Calculated properties

When the reaction Hf(NMe2)4 → C8H23HfN4* + H* (by C-H scission, on the surface's metal atoms; Hf(NMe2)4 = tetrakis(dimethylamido)hafnium) at a full inhibitor layer of (dimethylamino)trimethylsilane (bound by SiMe3(NMe2) → SiC5H14N* + ½ H2; 1.9 per nm²) on bare cubic TaN(100), distorted (1.54 nm² cell) is calculated with rev-vdW-DF2//r2SCAN+rVV10 (remark: not checked against measurements; its electronic state is in doubt; the ideal slab's distortion is peculiar to this cell), the reaction energy with the products still adsorbed, referenced to the separated reactants is -1.26 eV.

When the reaction N-H* + Hf(MeCp)2Me(OMe) → N-Hf(MeCp)2Me* + MeOH (Hf(MeCp)2Me(OMe) = methoxo(methyl)bis(methylcyclopentadienyl)hafnium) on NH₂-terminated α-cristobalite SiO₂(101) (4.9 NH₂/nm²) (1.63 nm² surface unit cell) is calculated with ωB97M-V//r2SCAN+rVV10 (remark: not checked against measurements; the gaseous product is hardly bound there; the slab has a lower form; the surface is metastable, as it has a lower form), the reaction energy with the products still adsorbed, referenced to the separated reactants is 0.12 eV.

We ran HSE06-D3(BJ)//r2SCAN+rVV10 on the reaction O-H* + Hf(MeCp)2Me(OMe) → O-Hf(MeCp)2Me* + MeOH (Hf(MeCp)2Me(OMe) = methoxo(methyl)bis(methylcyclopentadienyl)hafnium) on amorphous Si₂N₂O surface model with NH₂, OH and NH groups at respective areal densities of 1.7, 3.4 and 3.4 nm⁻² (1.18 nm² surface unit cell) (remark: not checked against measurements; its edge-sharing tetrahedra may be unusually reactive; one patch of a glass that a learned potential made; the slab has a lower form) and found that its reaction energy with the products still adsorbed, referenced to the separated reactants is -0.83 eV, its ΔE_rxn (separated reactants → separated products) is -0.83 eV and its byproduct desorption energy, E_des is 0.00 eV.

We ran optB88-vdW//r2SCAN+rVV10 on the reaction [C4H9S]* + ZnEt2 → Et* + [C4H9S]ZnEt (ZnEt2 = diethylzinc) at a full inhibitor layer of butanethiol (bound by BuSH → C4H9S* + ½ H2; 5.6 per nm²) on clean TiN(100) (1.78 nm² surface unit cell) (remark: not checked against measurements; in the adsorbed product the ligand only bridges to the surface; the reference layer relaxed to a lower form) and found that its reaction energy with the products still adsorbed, referenced to the separated reactants is 1.26 eV.

When the reaction O-H* + hexyne → O-(hexyne·H)* (with one of the surface's O pulled off it and onto the C; hexyne = 3-hexyne) on Cu₂O(100) with 5.6 bridging OH/nm² (model of native copper oxide) (1.43 nm² surface unit cell) is calculated with r2SCAN+rVV10 (remark: not checked against measurements), the reaction energy with the products still adsorbed, referenced to the separated reactants is -1.62 eV.

We ran rev-vdW-DF2//r2SCAN+rVV10 on the reaction [C2H5S2]* + Ru(tmm)(CO)3 → [C2H5S2]Ru(tmm)(CO)2* + CO (Ru(tmm)(CO)3 = tricarbonyl(trimethylenemethane)ruthenium) at a full inhibitor layer of 1,2-ethanedithiol (bound by ethanedithiol → C2H5S2* + ½ H2; 3.2 per nm²) on bare Ru(0001) (1.57 nm² cell) (remark: not checked against measurements; a spectator ligand has slipped on or left its metal) and found that its reaction energy with the products still adsorbed, referenced to the separated reactants is -0.63 eV.

We ran optB88-vdW//r2SCAN+rVV10 on the reaction Si-H* + Hf(OiPr)4 → Si-Hf(OiPr)3* + iPrOH (Hf(OiPr)4 = tetraisopropoxohafnium) on H-capped silicon (100)-(2×1) surface, one H on each atom of the dimers (2.36 nm² surface unit cell) (remark: not checked against measurements) and found that its reaction energy with the products still adsorbed, referenced to the separated reactants is -0.19 eV, its ΔE_rxn (separated reactants → separated products) is 0.37 eV and its byproduct desorption energy, E_des is 0.56 eV.

We ran RPBE//r2SCAN+rVV10 on the reaction Si(nPr)(OMe)3 → Si(nPr)(OMe)2* + OMe* (Si(nPr)(OMe)3 = trimethoxy(propyl)silane) on bare Co(0001) surface (1.47 nm² surface unit cell) (remark: not checked against measurements) and found that its annealed-surface reaction energy, separated reactants to adsorbed products is 0.81 eV.

When the reaction [C4H9S]* + Hf(NMe2)4 → NMe2* + [C4H9S]Hf(NMe2)3* (Hf(NMe2)4 = tetrakis(dimethylamido)hafnium) at a full inhibitor layer of butanethiol (bound by BuSH → C4H9S* + ½ H2; 5.9 per nm²) on bare Cu(100) surface (1.01 nm² surface unit cell) is calculated with r2SCAN+rVV10 (remark: not checked against measurements; a product has no bond to the surface, and might desorb; a surface atom is drawn up, over an unknown barrier), the reaction energy with the products still adsorbed, referenced to the separated reactants is 1.73 eV.

When the reaction [C6H5N]H* + Ru(EtCp)2 → [C6H5N]Ru(EtCp)* + EtCpH (Ru(EtCp)2 = bis(ethylcyclopentadienyl)ruthenium) at a full inhibitor layer of aniline (bound by aniline → C6H6N* + H*; 2.7 per nm²) on bare noncrystalline Al₂O₃ (1.11 nm² surface unit cell) is calculated with rev-vdW-DF2//r2SCAN+rVV10 (remark: not checked against measurements; one patch of a glass that a learned potential made), the reaction energy with the products still adsorbed, referenced to the separated reactants is 1.22 eV.

When the reaction O-H* + Ru(dmbd)(CO)3 → O-Ru(CO)3(dmbd·H)* (Ru(dmbd)(CO)3 = tricarbonyl(2,3-dimethylbutadiene)ruthenium) on hydroxylated hexagonal La₂O₃(0001) (10.0 OH/nm²) (1.20 nm² surface unit cell) is calculated with optB88-vdW//r2SCAN+rVV10 (remark: not checked against measurements; other bonds change too; the slab has a lower form; the surface has many forms, and lower ones may exist), the reaction energy with the products still adsorbed, referenced to the separated reactants is 0.23 eV.

We ran r2SCAN+rVV10 on the reaction [C12H28NSi]* + MoO2Cl2 → Cl* + [C12H28NSi]MoO2Cl* at a full inhibitor layer of (dimethylamino)dimethyl(octyl)silane (bound by SiMe2(nOct)(NMe2) → SiC12H28N* + ½ H2; 2.6 per nm²) on bare Mo(110) (1.54 nm² cell) (remark: not checked against measurements) and found that its reaction energy with the products still adsorbed, referenced to the separated reactants is -0.73 eV.

When the reaction C11H19O2* + H2O → Hthd + OH* at a full inhibitor layer of 2,2,6,6-tetramethyl-3,5-heptanedione (enol) (bound by Hthd + OH* → C11H19O2* + H2O; 1.7 per nm²) on a-HfO₂ (6.7 OH/nm²) (1.19 nm² surface unit cell) is calculated with HSE06-D3(BJ)//r2SCAN+rVV10 (remark: r2SCAN+rVV10 missed its lab check on layers' densities and losses; one patch of a glass that a learned potential made), the reaction energy with the products still adsorbed, referenced to the separated reactants is 0.84 eV, the ΔE_rxn (separated reactants → separated products) is 1.14 eV and the byproduct desorption energy, E_des is 0.29 eV.

We ran rev-vdW-DF2//r2SCAN+rVV10 on the reaction O-H* + MoO2Cl2 → O-MoOCl2(OH)* on GaN(0001) with a mixed 3:1 OH:H₂O termination, one group on every top Ga atom (1.05 nm² surface unit cell) (remark: not checked against measurements; other bonds change too; the polar slab has an unscreened field; the slab has a lower form) and found that its reaction energy with the products still adsorbed, referenced to the separated reactants is -0.68 eV.

We ran optB88-vdW//r2SCAN+rVV10 on the reaction Ru(tmm)(CO)3 → C7H5O3Ru* + H* (by C-H scission, on the surface's metal atoms; Ru(tmm)(CO)3 = tricarbonyl(trimethylenemethane)ruthenium) on tungsten (110) surface with an ordered (2×1) oxygen adlayer in three-fold hollows at half-monolayer coverage (1.13 nm² surface unit cell) (remark: not checked against measurements) and found that its reaction energy with the products still adsorbed, referenced to the separated reactants is -0.92 eV.

We ran HSE06-D3(BJ)//r2SCAN+rVV10 on the reaction Mo(cht)(CO)2* + H2 → Mo(cht)(CO)2(H2) (which leaves the surface) on AlN(0001), with NH2 on three in four of the top Al atoms and NH3 on the rest, carrying the product of Mo(cht)(CO)3 → Mo(cht)(CO)2* + CO (1.00 nm² surface unit cell) (remark: not checked against measurements; the polar slab has an unscreened field) and found that its ΔE_rxn (separated reactants → separated products) is 0.49 eV.